AFQMC on cohesion (with the RPA's size correction) gives tetragonal Al2Se2Te [I41md] an atomisation energy per atom calculated with AFQMC of 3.86 eV/atom and a proportion of the cohesion energy arising from correlation effects of 38 %.
r2SCAN meta-GGA predicts that orthorhombic Mg3MoN4 [Pmn21] has a ΔE_f of -1.01 eV/atom.
r2SCAN+rVV10 gives RuAsP [P2/m] a ΔE_f of -0.54 eV/atom.
r2SCAN meta-GGA predicts that SmZrSn [I4/mmm] has a D_calc of 7.31 g/cc, a decomposition energy (negative if stable) of 11 meV atom⁻¹ and a density of states at the Fermi level of 0.51 per eV per atom.
r2SCAN+rVV10 predicts that monoclinic AgHfRbTe3 [P21/m] has a magnetic moment of 0.00 μB per atom.
r2SCAN+rVV10 gives a hexagonal Be3Ta2Zn(20-23) slab [P63/mmc] a surface energy γ of 3.14 J m-2.
r2SCAN meta-GGA gives trigonal Ge2H4Mg3O9 [P31m] a calculated direct band gap of 3.64 eV.
HSE06 hybrid DFT gives cubic Au3Sb4Tm3 [I-43d] a D_calc of 11.19 g/cc and a decomposition energy (negative if stable) of -57 meV atom⁻¹.